DFT results

With DFT (r2SCAN), we obtain for Mg₃Al₂SiO₈ (Cm) (-0.5% biaxial strain in the (010) plane) (remark: doubtful) a hole effective mass m_h* harmonically averaged over directions of 3.442 mₑ.
With rev-vdW-DF2, we obtain for TaSiC₂ (P3m1) (remark: doubtful: it includes the strain energy of another functional's geometry) a formation energy per atom of 0.02 eV atom⁻¹.
Calculations on GaAl3P2Sb2 (Amm2) (-1% uniaxial strain along [001]) with DFT-PBEsol yield an average electron effective mass of 0.13 mₑ.
With MACE-MPA-0 (machine-learned potential), we obtain for Ti3Co7 (C2/m) a Hill shear modulus of 65.46 GPa, an E_Hill of 175.8 GPa, a Poisson's ratio from the Hill-averaged bulk and shear moduli of 0.343, a longitudinal wave velocity of the polycrystalline aggregate of 5.963 km/s, a polycrystalline shear wave velocity of 2.916 km/s and a θ_D^el of 426.0 K.